| Crystal | Space group | System | Theory | Remark | Theoretical band gap [eV] | expt. |
|---|---|---|---|---|---|---|
| RbNa2SbO4 | I-42m | +3% biaxial (001) strain at constant perpendicular cell length | HISS | - | 5.22 | - |
| V2O5 | P-1 | at 12 GPa | EV93 | - | 1.40 | V2O5 (Pmmn) at ambient pressure: band gap = 2.2 eV |
| Sc5FePo6 | P-31m | - | rev-vdW-DF2 | not the ground state | 0.00 | - |
| CoNi2Ga3 | P4/mmm | P = 6 GPa | DFT-LDA | - | 0.00 | - |
| ordered Zr0.5Ti0.5As | P63mc | - | PBEsol+SOC | - | 0.00 | - |
| Pb2Zn2Se3Te | R3m | on the lattice of Cd2Zn2Se3Te | M06-SX | - | 0.95 | - |
| Ag2TiSe3 | Imm2 | - | optB88-vdW | - | 0.79 | - |
| SrZn2SnGe | I4mm | in the SrZn2GaGe lattice | DFT (PBEsol) | - | 0.00 | - |
| TaVNb2W2C6 | Amm2 | - | HSE06 hybrid DFT | - | 0.00 | - |
| sodium hydrogen sulfide | I4/m | (001) in-plane biaxial strain of +2.4% | PBE0 | - | 4.59 | - |
| V2Ru3Ir3 | P-6m2 | - | HSE06 hybrid DFT | - | 0.00 | - |
| W4Ru3 | R3m | in the W4Mo3 lattice | HSE06 hybrid DFT | - | 0.00 | - |
| Ba2NiCuAs2 | P-6m2 | in the Ba2NiAuAs2 lattice | PBEsol+DMFT | - | 0.00 | - |
| GePb10C | P3m1 | - | r2SCAN+SOC | - | 0.00 | - |
| NaTaN2 | I-42d | - | LAK | - | 3.19 | - |
| SrCu2O2 | I41/amd | -2% uniaxial strain along [001] | B1WC | - | 3.14 | unstrained SrCu2O2 (tetragonal, I41/amd): band gap = 3.3 eV (direct) |